With r2SCAN+U, we obtain for NaCu3F6 (space group Cmmm) an interband ε2 (3 eV) of 0.42 and an interband ε2 (5 eV) of 0.53. Calculations on IrNiPu (space group Imma) with r²SCAN yield a colour CIELAB (L*) of 81, a colour CIELAB (a*) of 2, a colour CIELAB (b*) of 5 and a colour CIELAB (C*) of 6.